Within r2SCAN+rVV10, Sr3Ru(CN)4 (P1) (remark: without LO-TO splitting) is found to have a top optical phonon of 1933 cm⁻¹.
Within r2SCAN meta-GGA, ScCl₃ (P6₃/mcm) (remark: without LO-TO splitting) is found to have a top optical phonon of 409 cm⁻¹.
Within r2SCAN meta-GGA, KSb₃O₅ (P2₁/c) (remark: without LO-TO splitting) is found to have a top optical phonon of 717 cm⁻¹.
BaAl₂O₄ (R3) was studied in r2SCAN meta-GGA (remark: without LO-TO splitting), where its top optical phonon equals 931 cm⁻¹.
Be(SCN)₂ (C2) was studied in DFT-LDA (remark: without LO-TO splitting), where its top optical phonon equals 2166 cm⁻¹.
Within r2SCAN+rVV10, Tl₂CdSnSe₄ (I4̄2m) (remark: without LO-TO splitting) is found to have a top optical phonon of 241 cm⁻¹.
NaH₃F₄ (R32) was studied in r2SCAN meta-GGA (remark: without LO-TO splitting), where its top optical phonon equals 2931 cm⁻¹.
Cs4CaF6 (R-3m) was studied in r2SCAN meta-GGA (remark: without LO-TO splitting), where its top optical phonon equals 363 cm⁻¹.
Within r2SCAN meta-GGA, ZrSn₂S₆ (C2/m) (remark: without LO-TO splitting) is found to have a top optical phonon of 339 cm⁻¹.
Within r2SCAN meta-GGA, AgScS₂ (C2) (remark: without LO-TO splitting) is found to have a top optical phonon of 319 cm⁻¹.
Within r2SCAN meta-GGA, LiRaF₃ (P6₃/mmc) (remark: without LO-TO splitting) is found to have a top optical phonon of 492 cm⁻¹.
Within r2SCAN meta-GGA, Lu₄Nb₂O₁₁ (R32) (remark: without LO-TO splitting) is found to have a top optical phonon of 903 cm⁻¹.
Cs₂BaF₄ (I4̄2d) was studied in r2SCAN meta-GGA (remark: without LO-TO splitting), where its top optical phonon equals 273 cm⁻¹.
Within r2SCAN+rVV10, YZnAsO (P4/nmm) (remark: without LO-TO splitting) is found to have a top optical phonon of 514 cm⁻¹.
Within r2SCAN+rVV10, AgBi2S3Cl (P21/m) (remark: without LO-TO splitting) is found to have a top optical phonon of 301 cm⁻¹.
KBa₂Nb₃O₁₀ (Cmcm) was studied in r2SCAN meta-GGA (remark: without LO-TO splitting), where its top optical phonon equals 951 cm⁻¹.
IBr (Cmcm) was studied in r2SCAN+D4 (remark: without LO-TO splitting), where its top optical phonon equals 182 cm⁻¹.
Within r2SCAN+rVV10, Lu₂CdS₄ (Fd3̄m) (remark: without LO-TO splitting) is found to have a top optical phonon of 355 cm⁻¹.
Within r2SCAN+rVV10, TlPb₂InS₄ (Cmmm) (remark: without LO-TO splitting) is found to have a top optical phonon of 263 cm⁻¹.
Within r2SCAN meta-GGA, Pr₄Sc₃Rh₅O₁₈ (P2₁) (remark: without LO-TO splitting) is found to have a top optical phonon of 703 cm⁻¹.
Within r2SCAN+rVV10, Li2AgSb (F-43m) (remark: without LO-TO splitting) is found to have a top optical phonon of 311 cm⁻¹.
Within r2SCAN meta-GGA, Ca3Bi2 (P-3m1) (remark: without LO-TO splitting) is found to have a top optical phonon of 184 cm⁻¹.
YTaO4 (Cmc21) was studied in r2SCAN meta-GGA (remark: without LO-TO splitting), where its top optical phonon equals 889 cm⁻¹. As measured, YTaO4 (M fergusonite (monoclinic)) has a highest zone-centre phonon of 825 cm⁻¹ (Raman-active modes only, Raman spectroscopy).
Cs2CaGeF6 (Fm-3m) was studied in HSE06 hybrid DFT (remark: without LO-TO splitting), where its top optical phonon equals 423 cm⁻¹.
KScS₂ (R3̄m) was studied in r2SCAN meta-GGA (remark: without LO-TO splitting), where its top optical phonon equals 335 cm⁻¹.
Within r2SCAN meta-GGA, CsCl-type TlCl (remark: without LO-TO splitting) is found to have a top optical phonon of 46 cm⁻¹. When it is measured, the zone-centre TO phonon is 63.7 cm⁻¹ (single crystal, 298 K).
Within r2SCAN meta-GGA, marcasite FeTe2 (Pnnm) (remark: without LO-TO splitting) is found to have a top optical phonon of 270 cm⁻¹.
Be₃TaBO₇ (R3m) was studied in r2SCAN meta-GGA (remark: without LO-TO splitting), where its top optical phonon equals 965 cm⁻¹.
LiBaLuF6 (P312) was studied in r2SCAN meta-GGA (remark: without LO-TO splitting), where its top optical phonon equals 491 cm⁻¹.
CaSn₂N₂ (P3̄m1) was studied in r2SCAN+rVV10 (remark: without LO-TO splitting), where its top optical phonon equals 560 cm⁻¹.
SnBrF (Aem2) was studied in r2SCAN+rVV10 (remark: without LO-TO splitting), where its top optical phonon equals 317 cm⁻¹.
Sr(BF₄)₂ (I4/m) was studied in r2SCAN+rVV10 (remark: without LO-TO splitting), where its top optical phonon equals 1060 cm⁻¹.